Relaxed structures from a DFT study of a regular Hf-O bond near the interface of HfO2 on GaAs(110)

They can include metastable forms and reference structures, such as a clean host or a free molecule. Learned potentials proposed many of the starting structures, and made any amorphous part.

A reaction's end (As48Ga48H6Hf39O78), relaxed in HSE06:
219
Lattice="11.3358 0 0 0 12.0234 0 -0.0142 0.5917 27.5038" pbc="T T T"
As 7.048 0.113 0
Ga 8.21 2.271 0.108
As 1.248 0.109 0.309
As 6.9 4.372 0.287
Ga 2.83 2.048 0.437
As 1.321 4.039 0.434
Ga 8.696 10.375 0.476
Ga 8.507 6.162 0.631
Ga 2.66 10.159 0.581
As 1.294 8.081 0.728
As 7.337 8.317 0.651
Ga 2.627 6.025 0.797
Ga 5.847 0.188 2.2
As 9.81 2.178 2.194
Ga 0.012 0.231 2.405
As 4.297 2.117 2.418
Ga 5.658 4.173 2.413
As 4.31 10.244 2.377
Ga 11.307 4.085 2.46
As 4.319 6.207 2.502
Ga 5.698 8.241 2.502
As 9.952 6.138 2.566
As 9.956 10.251 2.555
Ga 11.249 8.201 2.706
Ga 8.513 2.157 4.303
As 1.428 0.212 4.427
As 7.076 0.17 4.352
Ga 2.917 2.159 4.445
As 7.076 4.147 4.421
As 1.463 4.152 4.409
Ga 2.866 10.241 4.404
Ga 2.854 6.185 4.484
Ga 8.469 6.154 4.506
As 7.102 8.196 4.496
Ga 8.494 10.222 4.506
As 1.468 8.209 4.556
As 9.923 2.18 6.337
Ga 5.686 0.172 6.373
Ga 0.024 4.173 6.396
Ga 5.68 4.168 6.446
As 4.25 10.208 6.431
Ga 0.017 0.189 6.453
As 4.27 2.166 6.477
As 4.276 6.182 6.481
As 9.934 6.178 6.465
Ga 0.012 8.192 6.529
Ga 5.668 8.205 6.476
As 9.943 10.2 6.488
Ga 8.51 2.18 8.351
As 1.454 4.185 8.382
Ga 2.829 10.212 8.446
As 7.111 12.183 8.367
Ga 2.84 2.163 8.474
As 7.086 4.177 8.452
Ga 2.862 6.189 8.49
Ga 8.505 6.185 8.46
As 1.443 8.182 8.511
As 7.092 8.203 8.471
Ga 8.54 10.187 8.501
As 1.403 12.203 8.491
As 9.97 2.201 10.33
Ga 5.668 12.187 10.342
Ga 0.057 4.196 10.366
Ga 5.624 4.174 10.442
As 4.234 2.152 10.488
As 4.258 6.206 10.51
As 9.926 6.171 10.453
Ga 0.049 8.141 10.53
Ga 5.641 8.236 10.451
As 4.191 10.217 10.47
As 9.992 10.157 10.51
Ga 0.015 12.206 10.545
Ga 8.485 2.275 12.243
As 7.277 12.178 12.202
As 1.514 4.166 12.331
As 7.02 4.191 12.442
Ga 8.372 6.215 12.352
As 7.013 8.23 12.454
Ga 8.566 10.115 12.498
Ga 2.731 10.209 12.497
Ga 2.903 2.128 12.588
Ga 2.964 6.14 12.628
As 1.449 8.112 12.568
As 1.357 12.231 12.643
Ga 5.68 12.096 13.935
Ga 11.297 4.485 14.137
As 9.999 2.329 14.193
As 9.658 6.244 14.399
Ga 11.171 8.194 14.417
As 4.156 10.232 14.409
Ga 5.683 4.157 14.531
Ga 5.63 8.237 14.505
As 4.345 2.053 14.566
Ga 11.122 12.227 14.629
As 4.272 6.177 14.729
As 9.788 10.192 14.681
H 8.951 2.397 15.283
O 1.092 5.024 15.452
O 6.475 11.678 15.607
H 6.591 8.443 15.724
O 7.008 4.133 15.973
O 0.399 8.016 16.31
O 0.084 0.731 16.511
Hf 4.374 11.934 16.618
Hf 8.322 5.618 16.729
Hf 1.59 6.261 16.781
O 8.658 7.903 17.214
O 9.081 3.83 17.291
Hf 10.24 9.071 17.336
O 6.528 6.31 17.443
Hf 7.236 11.614 17.39
O 3.082 1.195 17.466
O 5.864 1.201 17.467
O 2.742 10.763 17.485
Hf 10.395 2.332 17.637
Hf 6.931 2.868 17.633
O 2.927 4.889 17.621
O 3.279 7.505 17.575
O 8.533 1.322 17.693
O 5.377 10.521 17.781
O 8.992 10.673 17.824
O 5.112 3.789 17.9
Hf 4.649 5.942 18.02
O 0.329 5.607 18.111
Hf 1.299 12.199 18.061
O 1.081 2.47 18.202
Hf 3.213 3.02 18.374
Hf 3.71 9.299 18.471
O 8.728 5.958 18.73
O 0.093 10.422 18.672
Hf 7.425 7.577 18.928
O 10.815 0.947 19.128
O 10.608 7.963 19.073
O 5.268 7.76 19.244
H 2.376 5.877 19.375
O 7.254 11.81 19.49
Hf 9.318 11.724 19.613
O 7.168 3.228 19.668
O 10.423 3.482 19.675
Hf 10.548 5.953 19.653
H 2.488 6.532 19.735
O 2.168 9.025 19.866
O 7.661 9.293 19.855
O 1.936 0.688 19.985
O 4.347 2.15 20.047
O 2.262 3.748 20.041
O 4.922 5.256 20.004
O 4.197 10.371 20.218
Hf 0.722 2.423 20.429
Hf 0.165 9.172 20.38
Hf 6.27 10.493 20.647
O 7.26 6.845 20.834
Hf 8.783 3.413 20.938
O 8.942 1.271 20.984
Hf 5.529 3.468 20.966
O 0.622 6.396 21.108
O 10.127 10.616 21.081
Hf 3.493 0.606 21.247
O 9.398 5.304 21.232
Hf 5.271 6.825 21.273
Hf 2.266 5.176 21.564
O 3.319 7.102 21.574
O 5.422 12.116 21.614
O 10.048 8.075 21.696
Hf 3.127 9.183 21.758
O 5.302 8.854 21.891
O 0.166 1.302 22.084
O 0.912 3.703 22.107
O 7.218 4.344 22.12
O 4.1 4.277 22.245
O 1.141 8.943 22.234
O 7.531 10.861 22.334
O 2.892 1.876 22.595
Hf 8.177 6.276 22.592
O 3.061 11.081 22.569
O 5.932 2.328 22.712
Hf 9.199 9.595 22.752
Hf 9.676 0.918 22.878
O 9.32 3.006 22.862
Hf 0.198 7.264 23.073
O 5.896 6.521 23.186
O 1.775 5.9 23.389
O 7.749 8.285 23.351
Hf 6.263 12.284 23.403
O 9.986 6.074 23.631
Hf 0.964 2.42 23.743
O 10.035 11.162 23.802
Hf 5.813 8.668 23.924
O 7.913 1.15 24.045
Hf 4.227 3.046 23.964
Hf 7.596 3.194 24.012
O 3.536 8.89 23.97
O 10.254 8.618 24.194
O 5.559 10.62 24.318
O 4.596 0.958 24.482
O 7.815 5.326 24.487
O 10.732 1.457 24.614
Hf 3.427 11.376 24.563
O 1.729 12.436 24.675
O 2.43 3.227 24.84
O 4.011 5.05 24.785
O 0.186 4.236 24.896
O 5.921 3.545 25.017
Hf 5.818 5.69 25.199
O 0.886 7.292 25.177
Hf 2.034 5.26 25.286
O 0.958 9.879 25.349
Hf 9.82 5.094 25.382
Hf 11.313 11.677 25.404
O 5.686 7.629 25.563
Hf 2.549 8.55 25.687
O 8.816 3.381 25.792
Hf 10.733 8.581 26.093
O 3.417 10.325 26.328
O 3.11 6.775 26.424
O 9.74 6.787 26.574
O 10.011 10.439 26.604
H 3.884 2.616 26.793
H 6.424 8.855 26.959

A reaction's end (As48Ga48H6Hf39O78), relaxed in HSE06:
219
Lattice="11.3358 0 0 0 12.0234 0 -0.0142 0.5917 27.5038" pbc="T T T"
As 7.053 0.124 0
Ga 8.213 2.283 0.101
As 1.252 0.126 0.301
As 6.907 4.385 0.299
Ga 2.838 2.065 0.44
As 1.333 4.056 0.444
Ga 8.698 10.389 0.486
Ga 8.513 6.177 0.645
Ga 2.664 10.176 0.569
As 1.297 8.101 0.725
As 7.342 8.328 0.661
Ga 2.633 6.046 0.802
Ga 5.855 0.198 2.204
As 9.82 2.188 2.195
Ga 0.025 0.243 2.406
As 4.305 2.126 2.422
Ga 5.665 4.182 2.425
As 4.316 10.254 2.372
Ga 11.319 4.094 2.47
As 4.326 6.218 2.512
Ga 5.706 8.251 2.513
As 9.966 6.148 2.573
As 9.966 10.263 2.56
Ga 11.261 8.214 2.711
Ga 8.528 2.166 4.311
As 1.44 0.219 4.432
As 7.091 0.178 4.354
As 1.476 4.158 4.422
As 7.089 4.155 4.429
Ga 2.881 10.249 4.407
Ga 2.93 2.165 4.454
Ga 2.868 6.192 4.503
Ga 8.483 6.162 4.513
As 7.114 8.204 4.507
Ga 8.508 10.229 4.516
As 1.482 8.216 4.561
As 9.94 2.186 6.349
Ga 5.706 0.178 6.38
Ga 0.043 4.178 6.415
As 4.269 10.214 6.435
Ga 0.032 0.193 6.461
As 4.288 2.17 6.485
Ga 5.698 4.172 6.458
As 4.292 6.185 6.506
As 9.95 6.182 6.47
Ga 0.03 8.195 6.537
Ga 5.686 8.208 6.492
As 9.958 10.202 6.498
Ga 8.534 2.186 8.372
As 1.476 4.186 8.404
As 7.135 12.186 8.372
Ga 2.861 2.163 8.484
As 7.104 4.18 8.465
Ga 2.885 6.189 8.527
Ga 8.526 6.186 8.467
As 1.467 8.182 8.517
As 7.109 8.201 8.49
Ga 2.85 10.212 8.452
Ga 8.56 10.186 8.516
As 1.422 12.204 8.498
Ga 5.686 12.182 10.342
As 9.998 2.206 10.355
Ga 0.092 4.202 10.4
As 4.252 2.147 10.498
Ga 5.639 4.172 10.456
As 9.956 6.171 10.451
Ga 0.083 8.135 10.54
Ga 5.661 8.228 10.477
As 4.214 10.212 10.476
As 10.024 10.152 10.52
As 4.272 6.202 10.569
Ga 0.04 12.206 10.555
As 7.303 12.162 12.19
Ga 8.489 2.266 12.254
As 1.546 4.17 12.381
As 7.042 4.193 12.444
Ga 8.417 6.2 12.355
As 7.052 8.216 12.47
Ga 8.596 10.103 12.505
Ga 2.762 10.206 12.507
Ga 2.93 2.128 12.607
As 1.482 8.111 12.584
Ga 2.995 6.147 12.724
As 1.383 12.226 12.654
Ga 5.714 12.092 13.926
As 9.996 2.289 14.213
Ga 11.313 4.426 14.184
As 9.684 6.206 14.395
Ga 11.19 8.154 14.414
As 4.188 10.227 14.417
Ga 5.706 8.262 14.54
As 4.4 2.059 14.559
Ga 5.779 4.161 14.578
Ga 11.133 12.191 14.625
As 9.81 10.155 14.692
As 4.366 6.198 14.832
H 8.958 2.366 15.317
O 1.089 4.744 15.591
O 6.525 11.677 15.585
H 6.644 8.516 15.77
O 7.099 4.055 15.955
O 0.401 7.954 16.301
O 0.086 0.701 16.516
Hf 4.373 11.978 16.592
Hf 8.537 5.569 16.863
Hf 1.185 6.068 16.943
O 8.672 7.844 17.284
Hf 10.235 9.022 17.348
O 3.058 1.212 17.438
O 6.587 6.188 17.427
Hf 7.227 11.554 17.379
O 5.864 1.153 17.472
O 8.932 3.658 17.468
O 10.646 5.605 17.487
O 2.75 10.78 17.485
Hf 10.387 2.276 17.61
Hf 6.93 2.844 17.619
O 2.849 4.897 17.644
O 8.564 1.193 17.72
O 5.363 10.51 17.742
O 5.076 3.769 17.81
O 8.956 10.579 17.842
Hf 4.668 5.847 17.908
O 2.924 7.457 17.869
Hf 1.306 12.191 18.064
O 1.062 2.504 18.189
Hf 3.161 3.037 18.36
Hf 3.767 9.386 18.516
H 2.474 7.302 18.721
O 0.048 10.446 18.677
H 1.124 5.908 18.925
O 8.613 5.929 18.911
Hf 7.34 7.519 18.929
O 10.833 0.979 19.138
O 5.192 7.73 19.069
O 10.712 7.918 19.06
O 7.251 11.771 19.504
Hf 10.557 5.879 19.569
Hf 9.319 11.742 19.559
O 7.139 3.202 19.672
O 10.472 3.567 19.693
O 4.95 5.223 19.911
O 2.147 9.142 19.88
O 7.601 9.237 19.875
O 1.942 0.703 19.975
O 4.334 2.155 20.017
O 2.25 3.743 20.063
O 4.232 10.383 20.211
Hf 0.712 2.426 20.443
Hf 0.136 9.19 20.392
Hf 6.306 10.481 20.693
O 8.957 1.31 20.944
Hf 5.518 3.462 20.93
Hf 8.776 3.467 20.909
O 7.129 6.855 20.868
O 0.56 6.381 21.148
O 10.084 10.64 21.07
Hf 3.492 0.636 21.246
O 9.4 5.363 21.222
Hf 5.174 6.697 21.324
O 3.217 7.08 21.351
Hf 2.175 5.196 21.544
O 5.412 12.135 21.62
O 10.03 8.114 21.699
Hf 3.104 9.179 21.75
O 5.235 8.777 21.868
O 0.17 1.299 22.094
O 0.869 3.706 22.124
O 7.212 4.369 22.101
O 4.138 4.412 22.202
O 1.125 8.94 22.236
O 7.513 10.879 22.363
O 2.904 1.937 22.567
Hf 8.152 6.3 22.566
O 3.045 11.09 22.551
O 5.9 2.362 22.703
Hf 9.656 0.939 22.844
O 9.305 3.028 22.829
Hf 9.179 9.613 22.76
Hf 0.17 7.269 23.07
O 5.831 6.521 23.225
O 7.713 8.298 23.331
O 1.785 5.93 23.387
Hf 6.23 12.314 23.412
O 9.958 6.095 23.634
Hf 0.937 2.438 23.757
O 10.022 11.187 23.79
Hf 4.217 3.107 23.935
Hf 5.773 8.659 23.904
O 3.503 8.839 23.938
O 7.895 1.18 24.019
Hf 7.584 3.224 23.991
O 10.223 8.636 24.205
O 5.499 10.627 24.273
O 4.565 0.993 24.478
O 7.79 5.355 24.475
Hf 3.399 11.413 24.548
O 10.697 1.48 24.608
O 1.7 12.471 24.651
O 2.419 3.252 24.825
O 3.998 5.069 24.798
O 0.17 4.263 24.905
O 5.909 3.565 25.004
Hf 5.807 5.71 25.226
O 0.866 7.306 25.179
Hf 2.019 5.281 25.29
O 0.943 9.902 25.337
Hf 9.796 5.122 25.379
Hf 11.286 11.698 25.39
O 5.684 7.656 25.57
Hf 2.531 8.564 25.674
O 8.797 3.405 25.775
Hf 10.723 8.6 26.096
O 3.405 10.344 26.299
O 3.101 6.797 26.423
O 9.732 6.806 26.58
O 10.004 10.464 26.602
H 3.884 2.639 26.79
H 6.432 8.857 26.966
